Simulation summary

[r2SCAN+rVV10] a free-standing (001) film of 6 cation layers cut from tetragonal (P42/nmc) Hf0.5Zr0.5O2, indexed on a 3.6 × 3.6 × 5.2 Å cell, Hf and Zr in alternate planes, with 1 NH3 taken up on each face per 26 Å² cell (remark: not checked against measurements; the film left that phase as it relaxed, and what it became depends on the search; sensitive to the arrangement of H; the k-mesh can miss a band edge): two-surface average ionization energy (IE) = 5.34 eV, depth of the conduction band minimum below the vacuum level, averaged over both faces = 0.77 eV, calculated energy band gap (counting any surface states) = 4.57 eV
[HSE06 on r2SCAN+rVV10 geometries] free-standing (001) slab of monoclinic (P21/c) ZrO2 with 2 cation layers, each surface carrying 2 added H2O per 27 Å² (remark: not checked against measurements; sensitive to the arrangement of H; the k-mesh can miss a band edge): two-surface average ionization energy (IE) = 7.26 eV, depth of the conduction band minimum below the vacuum level, averaged over both faces = 1.71 eV, calculated energy band gap (counting any surface states) = 5.56 eV
[one-shot HSE06 on r2SCAN+rVV10 orbitals and geometries] free-standing (111) slab of monoclinic (P21/c) HfO2 with 5 cation layers, each surface carrying 1 added HCl per 49 Å² (remark: not checked against measurements; sensitive to the arrangement of H; the k-mesh can miss a band edge): two-surface average ionization energy (IE) = 8.48 eV, depth of the conduction band minimum below the vacuum level, averaged over both faces = 2.91 eV, calculated energy band gap (counting any surface states) = 5.57 eV
[r2SCAN+rVV10] free-standing TiO2(110) thin film (rutile, P42/mnm, 4 cation layers), 2×1 lateral supercell (A = 38 Å²), top and bottom surfaces each carrying 4 HF (remark: the same calculation in HSE06 missed its lab check; some molecules are loosely bound and turn easily; sensitive to the arrangement of H; the k-mesh can miss a band edge): IP (bulk VBM, average of both sides) = 8.24 eV